O grain-boundary diffusion in the (10-12)[1-210] symmetric tilt GB of HCP Ru
functional: PBEsol
remark: the same calculation in r2SCAN missed its lab check
energy change on segregation from the lowest-energy site in bulk Ru (negative if energetically favourable): -1.33 eV